DFT results

BiGa2CrO6 [C2/c] by r2SCAN+U => n-type DOS effective mass 4.1 m0, effective density of states in the conduction band at 300 K 2.1e+20 cm⁻³, spacing of the two lowest conduction bands in the spin channel of the CBM 0.51 eV, mh* 6.9 m0, DOS effective mass m*_DOS (holes) 11 m0, effective density of states in the valence band at 300 K 8.5e+20 cm⁻³
Li2Sn(OH)6 [P21/c] by r²SCAN => n-type DOS effective mass 0.50 m0, effective density of states in the conduction band at 300 K 8.8e+18 cm⁻³, CB1–CB2 separation 1.41 eV, mh* 7.6 m0, DOS effective mass m*_DOS (holes) 7.0 m0, effective density of states in the valence band at 300 K 4.6e+20 cm⁻³
Cs3Li2ScBr8 [P-3m1] by r2SCAN+rVV10 => n-type DOS effective mass 16 m0, effective density of states in the conduction band at 300 K 1.6e+21 cm⁻³, CB1–CB2 separation 0.00 eV, mh* 13 m0, DOS effective mass m*_DOS (holes) 11 m0, effective density of states in the valence band at 300 K 8.7e+20 cm⁻³
BaAgInSe3 [P21/m] by r2SCAN+rVV10 => n-type DOS effective mass 0.18 m0, effective density of states in the conduction band at 300 K 1.9e+18 cm⁻³, CB1–CB2 separation 0.38 eV, mh* 0.90 m0, DOS effective mass m*_DOS (holes) 1.6 m0, effective density of states in the valence band at 300 K 5.2e+19 cm⁻³